Q: What does optB88-vdW//r²SCAN+rVV10 give for the reaction O-H* + Cu(hfac)2 → O-Cu(hfac)* + Hhfac (Cu(hfac)2 = bis(hexafluoroacetylacetonato)copper) on methylated amorphous SiO2 (a model of SiOCH), with 2.8 Si-CH3 and 1.4 OH per nm² (2.90 nm² cell) (remark: not checked against measurements; one patch of a glass that a learned potential made; the slab may have a lower form)?
A: The reaction energy (from the separated reactants to the separated products) is 0.11 eV.

Task: estimate the r²SCAN+rVV10 result for the reaction Ru(acac)3 → C15H20O6Ru* + H* (by C-H scission; Ru(acac)3 = tris(acetylacetonato)ruthenium) on W (110), bare (1.48 nm² supercell) (remark: not checked against measurements).
Answer: reaction energy (from the separated reactants to the adsorbed products, with the surface annealed) -6.97 eV

Task: estimate the optB88-vdW//r²SCAN+rVV10 result for the reaction [C6H6N]* + ZrCp(NMe2)3 → NMe2* + [C6H6N]Zr(C5H5)(NMe2)2* (ZrCp(NMe2)3 = (cyclopentadienyl)tris(dimethylamido)zirconium) at a full inhibitor layer of aniline (bound by aniline → C6H6N* + ½ H2; 4.5 per nm²), less one molecule per cell, on clean TiN(100) (1.78 nm² supercell) (remark: not checked against measurements; a product has no bond to the surface, and might desorb; other bonds change too).
Answer: reaction energy (from the separated reactants to the adsorbed products) -0.95 eV

Q: What does optB88-vdW//r²SCAN+rVV10 give for the reaction MoCl5 → MoCl4* + Cl* at a full inhibitor layer of acetic acid (bound by AcOH + OH* → C2H3O2* + H2O; 4.1 per nm²), less one molecule per cell, on amorphous MoO3 with 4.1 OH per nm² (a model of molybdenum's native oxide) (1.46 nm² cell) (remark: not checked against measurements; a product has no bond to the surface, and might desorb; a structure isn't fully relaxed; may be too low, as electrons probably enter the slab's coarsely sampled conduction band; one patch of a glass that a learned potential made; the reference layer relaxed to a lower form)?
A: The reaction energy (from the separated reactants to the adsorbed products) is -1.44 eV.